First-principles data

AlN, interstitial C (C_i), defects of charge -2 at 1 × 10²⁰ cm⁻³, no scattering by free electrons or holes
functional: r²SCAN + T-matrix and Boltzmann transport
remark: this method missed its lab check on dopants that give free carriers; the defect's scattering is probably a little low
average phonon-defect scattering rate at 2 THz: 1.4 ns⁻¹
average phonon-defect scattering rate at 3 THz: 8.7 ns⁻¹
average phonon-defect scattering rate at 4 THz: 36 ns⁻¹
average phonon-defect scattering rate at 6 THz: 200 ns⁻¹
average phonon-defect scattering rate at 8 THz: 150 ns⁻¹
average phonon-defect scattering rate at 12 THz: 130 ns⁻¹

Si, substitutional Pb (Pb_Si), charge q = 0, n_def = 1×10²⁰ cm⁻³
functional: r²SCAN + T-matrix and Boltzmann transport
remark: this method missed its lab check
average phonon-defect scattering rate at 1 THz: 1.9 ns⁻¹
average phonon-defect scattering rate at 1.5 THz: 31 ns⁻¹
average phonon-defect scattering rate at 2 THz: 890 ns⁻¹
average phonon-defect scattering rate at 3 THz: 48 ns⁻¹
average phonon-defect scattering rate at 4 THz: 71 ns⁻¹
average phonon-defect scattering rate at 6 THz: 89 ns⁻¹

Ge, substitutional Mg (Mg_Ge), defects of charge -2 at 1 × 10²⁰ cm⁻³, no scattering by free electrons or holes
functional: r²SCAN + T-matrix and Boltzmann transport
remark: this method missed its lab check on dopants that give free carriers
average phonon-defect scattering rate at 0.5 THz: 0.090 ns⁻¹
average phonon-defect scattering rate at 1 THz: 1.8 ns⁻¹
average phonon-defect scattering rate at 1.5 THz: 18 ns⁻¹
average phonon-defect scattering rate at 2 THz: 130 ns⁻¹
average phonon-defect scattering rate at 3 THz: 55 ns⁻¹
average phonon-defect scattering rate at 4 THz: 10 ns⁻¹

3C-SiC, Ta dopant on a Si site (Ta_Si), defects of charge +1 at 1 × 10²⁰ cm⁻³, no scattering by free electrons or holes
functional: PBEsol (partly with r²SCAN force constants) + T-matrix and Boltzmann transport
remark: the same calculation in r2SCAN missed its lab check on dopants that give free carriers; the defect's scattering is probably a little low; from a small supercell, whose images affect the defect strongly
average phonon-defect scattering rate at 2 THz: 4.6 ns⁻¹
average phonon-defect scattering rate at 3 THz: 93 ns⁻¹
average phonon-defect scattering rate at 4 THz: 750 ns⁻¹
average phonon-defect scattering rate at 6 THz: 100 ns⁻¹
average phonon-defect scattering rate at 8 THz: 90 ns⁻¹
average phonon-defect scattering rate at 12 THz: 79 ns⁻¹

GaAs, vacancy on As's site, defects of charge +3 at 1 × 10²⁰ cm⁻³, no scattering by free electrons or holes
functional: HSE06 (partly with r²SCAN force constants) + T-matrix and Boltzmann transport
remark: the same calculation in r2SCAN missed its lab check on dopants that give free carriers; the defect's scattering is probably a little low; a lower structure may have been missed; this charge state may not be the stable one
average phonon-defect scattering rate at 0.5 THz: 0.29 ns⁻¹
average phonon-defect scattering rate at 1 THz: 5.7 ns⁻¹
average phonon-defect scattering rate at 1.5 THz: 42 ns⁻¹
average phonon-defect scattering rate at 2 THz: 130 ns⁻¹
average phonon-defect scattering rate at 3 THz: 110 ns⁻¹
average phonon-defect scattering rate at 4 THz: 44 ns⁻¹

cubic C (space group Fd-3m, cubic), interstitial B (B_i), defects of charge +1 at 1 × 10²⁰ cm⁻³, no scattering by free electrons or holes
functional: HSE06 (partly with r²SCAN force constants) + T-matrix and Boltzmann transport
remark: the same calculation in r2SCAN missed its lab check on dopants that give free carriers; from a small supercell, whose images affect the defect strongly
average phonon-defect scattering rate at 4 THz: 5.8 ns⁻¹
average phonon-defect scattering rate at 6 THz: 79 ns⁻¹
average phonon-defect scattering rate at 8 THz: 370 ns⁻¹
average phonon-defect scattering rate at 12 THz: 230 ns⁻¹
average phonon-defect scattering rate at 16 THz: 170 ns⁻¹
average phonon-defect scattering rate at 24 THz: 110 ns⁻¹

α-Al2O3 (space group R-3c, rhombohedral), F dopant on an O site (F_O), defects of charge +1 at 1 × 10²⁰ cm⁻³, no scattering by free electrons or holes
functional: PBEsol (partly with r²SCAN force constants) + T-matrix and Boltzmann transport
remark: the same calculation in r2SCAN missed its lab check on dopants that give free carriers; the defect's scattering is probably a little low
average phonon-defect scattering rate at 2 THz: 0.16 ns⁻¹
average phonon-defect scattering rate at 3 THz: 0.89 ns⁻¹
average phonon-defect scattering rate at 4 THz: 3.1 ns⁻¹
average phonon-defect scattering rate at 6 THz: 23 ns⁻¹
average phonon-defect scattering rate at 8 THz: 50 ns⁻¹
average phonon-defect scattering rate at 12 THz: 80 ns⁻¹

monoclinic HfO2 (space group P21/c), B on Hf's site, charge -1, B relaxed off the site, like an interstitial beside a vacancy, no free-carrier scattering, 1e20 defects/cm³
functional: r²SCAN + T-matrix and Boltzmann transport
remark: this method missed its lab check on dopants that give free carriers; the defect's scattering is probably a little low; the host's anharmonic force constants fit less well than usual
average phonon-defect scattering rate at 1.5 THz: 11 ns⁻¹
average phonon-defect scattering rate at 2 THz: 36 ns⁻¹
average phonon-defect scattering rate at 3 THz: 83 ns⁻¹
average phonon-defect scattering rate at 4 THz: 94 ns⁻¹
average phonon-defect scattering rate at 6 THz: 110 ns⁻¹
average phonon-defect scattering rate at 8 THz: 120 ns⁻¹

zinc-blende BP, Al dopant on a B site (Al_B), charge q = 0, n_def = 1×10²⁰ cm⁻³
functional: PBEsol (partly with r²SCAN force constants) + T-matrix and Boltzmann transport
remark: the same calculation in r2SCAN missed its lab check
average phonon-defect scattering rate at 1.5 THz: 0.061 ns⁻¹
average phonon-defect scattering rate at 2 THz: 0.20 ns⁻¹
average phonon-defect scattering rate at 3 THz: 1.3 ns⁻¹
average phonon-defect scattering rate at 4 THz: 6.5 ns⁻¹
average phonon-defect scattering rate at 6 THz: 190 ns⁻¹
average phonon-defect scattering rate at 8 THz: 120 ns⁻¹

β-Si3N4, Ge dopant on a Si site (Ge_Si), charge q = 0, n_def = 1×10²⁰ cm⁻³
functional: PBEsol (partly with r²SCAN force constants) + T-matrix and Boltzmann transport
remark: the same calculation in r2SCAN missed its lab check; this method makes the pure crystal's conductivity far too high
average phonon-defect scattering rate at 2 THz: 0.65 ns⁻¹
average phonon-defect scattering rate at 3 THz: 6.7 ns⁻¹
average phonon-defect scattering rate at 4 THz: 23 ns⁻¹
average phonon-defect scattering rate at 6 THz: 150 ns⁻¹
average phonon-defect scattering rate at 8 THz: 94 ns⁻¹
average phonon-defect scattering rate at 12 THz: 79 ns⁻¹

corundum-type Ga2O3, Hf dopant on a Ga site (Hf_Ga), defects of charge +1 at 1 × 10²⁰ cm⁻³, no scattering by free electrons or holes
functional: HSE06 (partly with r²SCAN force constants) + T-matrix and Boltzmann transport
remark: the same calculation in r2SCAN missed its lab check on dopants that give free carriers; the defect's scattering is probably a little low
average phonon-defect scattering rate at 1.5 THz: 1.2 ns⁻¹
average phonon-defect scattering rate at 2 THz: 5.9 ns⁻¹
average phonon-defect scattering rate at 3 THz: 140 ns⁻¹
average phonon-defect scattering rate at 4 THz: 80 ns⁻¹
average phonon-defect scattering rate at 6 THz: 57 ns⁻¹
average phonon-defect scattering rate at 8 THz: 100 ns⁻¹

GaP, vanadium dopant on a Ga site, charge q = 0, 2S = 2, n_def = 1×10²⁰ cm⁻³
functional: HSE06 (partly with r²SCAN force constants) + T-matrix and Boltzmann transport
remark: the same calculation in r2SCAN missed its lab check; leaves out scattering by the defect's spin or reorientation; from a small supercell, whose images affect the defect strongly
average phonon-defect scattering rate at 0.5 THz: 0.0088 ns⁻¹
average phonon-defect scattering rate at 1 THz: 0.16 ns⁻¹
average phonon-defect scattering rate at 1.5 THz: 0.96 ns⁻¹
average phonon-defect scattering rate at 2 THz: 3.9 ns⁻¹
average phonon-defect scattering rate at 3 THz: 20 ns⁻¹